At the GGA-PBE level, BaCaAsI in No. 25 shows a mean electron mass of 0.31 m_e.

At the GGA-PBE level, Cd2ZnF6 in Immm (at 3 GPa) shows a mean electron mass of 0.38 m_e.

At the GGA-PBE level, LaGaSc2O6 in R3 (-1.2% biaxial strain in the (10-10) plane) (remark: doubtful) shows a mean electron mass of 3.09 m_e.

At the GGA-PBE level, BVO4 in No. 82 (at 4 GPa) shows a mean electron mass of 3.52 m_e.